Simulation summary

Calculations on GeHf2Mn3 in P6_3/mmc, No. 194 with r2SCAN meta-GGA yield a net magnetic moment μ of 0.0 μ_B/atom.
Calculations on NaPrTe2 in R-3m, No. 166 with r²SCAN+rVV10 yield a formation energy ΔE_cp relative to the most competing phases of -68 meV per atom.